hybrid DFT (HSE06) gives SrRuCoAs2 (space group #119) a calculated bandgap energy of 0.0 eV.
DFT (r2SCAN) gives SrPdF6 (space group #225) ((001) biaxial strain, ε = +3%) a calculated bandgap energy of 2.6 eV.